Ti$_{2}$AgIn (space group P4mm), (110) face, 7.0 Å slab / optB88-vdW / calculated band gap E$_{g}$: 0.00 eV
Ti$_{4}$MoN$_{5}$ (space group C2/m), (100) face, 12.9 Å slab / DFT-PBEsol / surface energy per unit area: 2.94 J m⁻²